Computed values

Q: What does r²SCAN give for Ca3MgAg2 in P4/mmm, #123 (remark: metallic, and in good metals electrons carry most of the heat)?
A: The electronic thermal conductivity by Wiedemann Franz at 300 K (PBEsol) is 53 W/(m K), the bulk over shear modulus is 2.34, the longitudinal sound speed is 3.78 km/s, the transverse sound speed is 1.97 km/s, the mean sound speed is 2.21 km/s, the Debye temperature is 219 K and the minimum lattice thermal conductivity is 0.48 W/(m K).